According to LAK on r2SCAN geometries, an H atom (neighbours In at 1.93 Å (which has 5 O), In at 2.00 Å (5 O); nearest O at 2.54 and 2.59 Å) at an O vacancy holding one H (charge 0; as H on metal; the missing O was bonded to 3 In and 1 Zn; nearest metals In at 2.0 Å, In at 2.1 Å, Zn at 2.4 Å, Zn at 3.2 Å and Zn at 3.2 Å) in amorphous In-Ga-Zn oxide (In:Ga:Zn = 2:1:3) (remark: not checked against measurements; a learned potential made the glass; it may ionize in a larger cell; this form is never the stable one in HSE06) has an isotropic hyperfine coupling a$_{iso}$(¹H) of 13.5 MHz, a principal ¹H hyperfine coupling constant of least magnitude of 12.7 MHz, an A$_{mid}$(¹H) (hyperfine principal value of intermediate magnitude) of 12.8 MHz and a principal ¹H hyperfine coupling constant of greatest magnitude of 14.9 MHz.